Simulation summary

| Crystal | Symmetry | Theory | Result |
|---|---|---|---|
| HgSnAs2 | I-42d | r2SCAN+rVV10 | A({001})/A_total from the Wulff construction 1.8 % |
| NaYI4 | P2/c | r2SCAN | bulk elastic modulus 8 GPa |